DFT results

InGaZnO$_4$ (IGZO) [P2/m], Li$_{\mathrm{Zn}}$–F$_{\mathrm{i}}$ center, Ga and Zn ordered in rows, charge -1, spin 1/2, about C1 symmetry, nucleus: O with 1 Ga at 1.86 Å and 2 Zn at 1.98 to 2.03 Å, 2.31 Å from the atom with the most spin; r2SCAN on HSE06 geometries; ¹⁷O nuclear quadrupole coupling e²Qq/h: 3.68 MHz; integrated spin magnetization in the atom's Voronoi volume: 0.231 electrons
BN (boron nitride) [F$\bar{4}$3m], Mg$_{\mathrm{B}}$, charge 0, spin 1/2, about C3v symmetry, nucleus: B with 4 N at 1.55 to 1.57 Å, 2.74 Å from the atom with the most spin, mean of 3 alike; r2SCAN on HSE06 geometries (remark: in a test radical the isotropic part was over 25% off the all-electron value); a$_{iso}$(¹¹B): -4.98 MHz; axial part b of the boron-11 hyperfine tensor (where A∥ = a + 2b): 0.45 MHz
tetragonal strontium titanate [I4/mcm], Ni$_{\mathrm{Ti}}$, charge -2, spin 1, about C4h symmetry, nucleus: Ti with 6 O at 1.82 to 2.05 Å, 3.85 Å from the atom with the most spin, mean of 6 alike; r2SCAN on HSE06 geometries (remark: not checked against measurements; some of the distortion may be the host's own); nuclear quadrupole coupling constant C$_Q$ of ⁴⁷Ti: -15.0 MHz
sapphire (alumina), C$_{\mathrm{O}}$–Ga$_{\mathrm{Al}}$ center, charge 0, spin 1, about C1 symmetry, nucleus: Ga with 1 C at 1.90 Å and 5 O at 1.90 to 2.11 Å, part of the defect, 1.9 Å from the atom with the most spin; r2SCAN on HSE06 geometries (remark: the isotropic part lacks core polarization; in a test radical the isotropic part was over 25% off the all-electron value); ⁶⁹Ga isotropic hyperfine coupling: -59.8 MHz; b(⁶⁹Ga) (axial hf term, A∥ = a + 2b): 6.01 MHz
INT3 of OH⁻ attack on the Si-N bond of the Si₃N₄ cluster model SiF$_3$-NHSi(NH$_2$)$_3$ in aqueous solution, 3 further explicit waters, etchant at 1 mol/L, associative path; at this point: adduct; ωB97M-V/SMD//B3LYP-D4; Si–N(leaving group) Wiberg bond index: 0.36; intrinsic atomic orbital partial charge on the central silicon atom: 1.95 e; charge of the departing N atom in the intrinsic atomic orbital basis: -0.95 e; Si-O Wiberg bond order (new bond): 0.94
amorphous In-Ga mixed oxide with a molar In-to-Ga ratio of 2:1, O atom (bonded to 2 In and 2 Ga; 2.91 Å from the defect) at an O vacancy holding one H (charge -1; as H on metal; the missing O was bonded to 1 In and 2 Ga; nearest metals Ga at 1.7 Å, Ga at 1.9 Å, In at 1.9 Å, In at 3.2 Å and In at 3.3 Å); r²SCAN (remark: not checked against measurements; a learned potential made the glass; it may ionize in a larger cell; metals trap two of the electrons, and in HSE06 such forms are almost never as stable as charge +1; without the cell's charged background, about 0.2 eV higher per unit of positive charge; with the core hole its sign may differ); O 1s XPS binding energy shift (initial-state approximation) referenced to the mean of all O sites in the defect-free film: 0.05 eV; initial-state O 1s core-level shift (CLS) from the same atom's binding energy in the pristine structure: -0.09 eV
amorphous Ga-Zn mixed oxide with a molar Ga-to-Zn ratio of 1:5, O atom (bonded to 1 Ga and 3 Zn; 2.81 Å from the defect) at an O vacancy holding one H (charge -1; as H on metal; the missing O was bonded to 1 Ga and 3 Zn; nearest metals Ga at 1.7 Å, Zn at 1.8 Å, Zn at 2.3 Å, Zn at 2.6 Å and Zn at 3.1 Å); HSE06 on r2SCAN geometries (remark: such values missed their lab check; a learned potential made the glass; it may ionize in a larger cell; metals trap two of the electrons, and in HSE06 such forms are almost never as stable as charge +1); ¹⁷O quadrupole coupling constant (C_Q): 2.63 MHz
reaction SiH3CH3* → SiH2CH3* + H* on Si-terminated CoSi2(111) precovered with 2.7 Me-amd per nm², 1.49 nm² cell, Me-amd: N,N'-dimethylacetamidinate; harmonic transition-state theory on RPBE//rev-vdW-DF2 (remark: an adsorbed state may be short-lived; the layer rearranges into a lower form than its reference; the layer has a lower arrangement that the search missed; counts from the reactant's rearranged layer; the top may be too high, as its layer is in a higher form than the reactant's); log10 of the reverse rate constant in s⁻¹ at 300 °C, per site at unit coverages: -3.9
ordered Hf$_{0.5}$Zr$_{0.5}$O$_2$ [Pc], W$_{\mathrm{Hf}}$–H$_{\mathrm{i}}$ center, spin magnetic moments of 2 and 1 μB in charge states +1 and 0, respectively, metastable in charge state +1; DD-r2SCAN (remark: a lower electronic state was found; one vibration describes it poorly; the host also self-traps holes; such values missed their lab check); emission FWHM at 0 K for hole capture in charge state 0: 0.57 eV
3-atom magnesium cluster adsorbed on the α-cristobalite SiO$_2$(101) surface bearing 2.4 trimethylsiloxy and 2.4 OH groups per nm², most stable configuration found, no reaction with the surface; GGA-PBEsol (remark: the same calculation in r2SCAN+rVV10 missed its lab check; may include a change of the surface itself; an atom lies within the surface); per-atom energy with the bulk metal as zero: 1.35 eV; E$_b$ = (E$_{slab}$ + n E$_{atom}$ − E$_{cluster}$/slab)/n: 0.36 eV
amorphous Ga-Zn mixed oxide with a molar Ga-to-Zn ratio of 1:1, O atom (neighbours Ga at 1.85 Å (which has 4 O), Zn at 1.87 Å (3 O), Zn at 1.95 Å (4 O); 3.61 Å from the defect) at an O vacancy holding one H (charge 0; as H on metal; the missing O was bonded to 2 Ga and 2 Zn; nearest metals Ga at 1.7 Å, Ga at 1.9 Å, Zn at 2.2 Å, Zn at 2.4 Å and Zn at 3.5 Å); r²SCAN (remark: a learned potential made the glass; this form is never the stable one in HSE06); site-projected s spin magnetisation (PAW sphere): 0.007 electrons; l = 1 projected spin population in the atom's PAW augmentation sphere: 0.056 electrons
As$_2$Se$_3$ (arsenic triselenide) [C2/m], Co$_{\mathrm{i}}$, chemical potentials referenced to the elemental phases; rev-vdW-DF2 with HSE06 band edges (remark: a lower state may be missing; not checked against measurements); formation energy with the Fermi level at midgap: 0.77 eV; ground-state defect charge for E$_F$ − E$_V$ = E$_g$/2: 1 e